{"compound": "amorphous InGaZnO4", "system": "Zn atom (bonded to 4 O; 2.43 Å from the defect) at interstitial H (charge -1; as a hydroxyl; nearest metals Zn at 2.4 Å, Ga at 2.6 Å, In at 2.6 Å, In at 2.9 Å and Zn at 3.2 Å)", "method": "LAK on r2SCAN geometries", "remark": "such values missed their lab check; a learned potential made the glass; it may ionize in a larger cell; metals trap two of the electrons, and in HSE06 such forms are almost never as stable as charge +1; includes a lasting rearrangement of the glass", "quadrupole coupling C_Q of ⁶⁷Zn [MHz]": -22.8}